{"compound": "amorphous HfO₂/monolayer MoS₂ stack", "system": "S atom (bonded to 3 Mo at 2.35 to 2.37 Å; 3.1 Å from the defect's centre; 1.5 Å into the monolayer MoS2 from the other interface) at an S vacancy (charge -2; spin moment 2 μB; 1.5 Å into the monolayer MoS2 from the interface) in a stack", "method": "r²SCAN ΔSCF on HSE06+D3(BJ) geometries", "remark": "atoms' shifts narrowly missed their lab check; one small model of the interface; the mean of any spin-split line", "ΔBE S 2p vs. the mean reference line in pristine monolayer MoS₂ [eV]": -0.95}
{"compound": "zinc-blende ZnS", "system": "Al–Ag defect pair (Al(Zn)–Ag(Zn)), charge 0, atom: S with 1 Al at 2.23 Å, 2 Zn at 2.34 Å and 1 Ag at 2.51 Å, 2.2 Å from the defect", "method": "HSE06 ΔSCF on r²SCAN geometries", "remark": "such values missed their lab check, which had only other elements", "EB(S 2p) − EB(S 2p, perfect crystal) [eV]": 0.06}
{"compound": "CuAu-type GaInAs₂", "system": "vacancy–S defect pair (V(In)–S(As)), In and Ga in alternate (001) planes (the real alloy is mostly random), charge -2, atom: S with 2 Ga at 2.39 Å and 1 In at 2.58 Å, part of the defect", "method": "HSE06 ΔSCF on r²SCAN geometries", "remark": "such values missed their lab check, which had only other elements; one k-point can split like atoms by about 0.3 eV", "S 2p BE shift referenced to the sulfur-on-arsenic defect with charge +1 [eV]": -1.09}
{"compound": "amorphous Al₂O₃/monolayer MoS₂ stack", "system": "S atom (bonded to 1 O at 1.51 Å and 3 Mo at 2.36 to 2.40 Å; 1.5 Å from the defect's centre; 1.4 Å into the monolayer MoS2 from the interface) at an O dangling bond (backed by two Al) (charge +1; 0.1 Å into the amorphous Al2O3 from the interface) in a stack", "method": "HSE06 ΔSCF on HSE06+D3(BJ) geometries", "remark": "atoms' shifts narrowly missed their lab check; one small model of the interface; includes a wider rearrangement of the stack; atoms move off their sites; the defect has rebonded away from its first site", "S 2p binding energy shift with respect to the same atom without the defect [eV]": 2.86}
{"compound": "amorphous SiO₂/monolayer MoS₂ stack", "system": "S atom (bonded to 3 Mo at 2.35 to 2.36 Å; 1.0 Å from the defect's centre; 1.8 Å into the monolayer MoS2 from the interface) at an S vacancy (charge +1; spin moment 1 μB; 1.5 Å into the monolayer MoS2 from the interface) in a stack", "method": "r²SCAN ΔSCF on HSE06+D3(BJ) geometries", "remark": "atoms' shifts narrowly missed their lab check; one small model of the interface; the mean of any spin-split line; includes a wider rearrangement of the stack; atoms move off their sites", "S 2p binding energy shift with respect to the same atom without the defect [eV]": 0.22}
{"compound": "monoclinic HfO₂", "space_group": "P2₁/c, No. 14", "system": "Cu–S defect pair (Cuᵢ–S(O)), charge -1, on the O site with 3 Hf at 2.04 to 2.14 Å, atom: S with 4 Hf at 2.38 to 2.69 Å, 1 Cu at 2.49 Å and 7 O at 2.57 to 3.00 Å, part of the defect", "method": "PBEsol ΔSCF on r²SCAN geometries", "remark": "such values missed their lab check, which had only other elements", "S 2p BE shift referenced to the sulfur-on-oxygen defect with charge 0 [eV]": -0.20}